Calculated properties

Formula, Space group, Case, Theory, Result
InGaAs2, -, "recoiling Ga atom, CuAu-ordered zinc blende structure, bonded to 4 As, 144-atom cell at 0 K, kicked about 3° off [001], 55° from pointing at a bonded neighbour, on a line that passes 1.9 Å from the As atom 4.6 Å ahead, one trajectory after a recoil of 14.3 eV", r2SCAN molecular dynamics, distance of the struck atom from its site (at 6.6 fs) 0.41 Å; distance of the struck atom from its site (at 8.43 fs) 0.52 Å; distance of the struck atom from its site (at 12.17 fs) 0.75 Å; distance of the struck atom from its site (at 18.04 fs) 1.08 Å; distance of the struck atom from its site (at 26.37 fs) 1.53 Å; distance of the struck atom from its site (at 39.6 fs) 2.20 Å
AlF3, -, "recoiling F atom, α-AlF3 structure, bonded to 2 Al, 176-atom cell at 0 K, kicked along [-0.81 -0.19 1 0.1], 79° from pointing at a bonded neighbour, on a line that passes 0.8 Å from the F atom 3.3 Å ahead, one trajectory after a recoil of 35.7 eV", r2SCAN molecular dynamics, distance of the struck atom from its site (at 342.26 fs) 3.20 Å
carborundum (SiC), "P63mc, #186", "primary Si recoil, 4H polytype, on one of the polytype's inequivalent sites, bonded to 4 C, 192-atom cell at 0 K, kicked about 3° off [11-20], 37° from pointing at a bonded neighbour, on a line that passes 0.2 Å from the Si atom 3.1 Å ahead, one trajectory after a recoil of 56.3 eV", r2SCAN molecular dynamics, distance of the struck atom from its site (at 36.87 fs) 3.01 Å; distance of the struck atom from its site (at 55.42 fs) 3.52 Å; distance of the struck atom from its site (at 83.25 fs) 3.65 Å; distance of the struck atom from its site (at 124.05 fs) 3.71 Å; distance of the struck atom from its site (at 184.47 fs) 3.45 Å; distance of the struck atom from its site (at 277.3 fs) 3.99 Å
SiO2, -, "recoiling O atom, α-quartz structure, bonded to 2 Si, 180-atom cell at 0 K, kicked about 3° off [10-10], 28° from pointing at a bonded neighbour, on a line that passes 0.8 Å from the Si atom 1.4 Å ahead, one trajectory after a recoil of 35.7 eV", r2SCAN molecular dynamics, distance of the struck atom from its site (at 313.4 fs) 2.56 Å
molybdenum(IV) sulfide (MoS2), -, "primary Mo recoil, 2H polytype, bonded to 6 S, 150-atom cell at 0 K, at r2SCAN+rVV10's lattice, kicked along [-1 0.73 0.27 -0.02], 55° from pointing at a bonded neighbour, on a line that passes 0.8 Å from the Mo atom 3.1 Å ahead, one trajectory after a recoil of 42.8 eV", r2SCAN molecular dynamics, distance of the struck atom from its site (at 69.3 fs) 3.08 Å; distance of the struck atom from its site (at 102.54 fs) 3.37 Å; distance of the struck atom from its site (at 150.75 fs) 2.93 Å; distance of the struck atom from its site (at 226.68 fs) 2.51 Å; distance of the struck atom from its site (at 341.88 fs) 3.27 Å; distance of the struck atom from its site (at 509.46 fs) 4.00 Å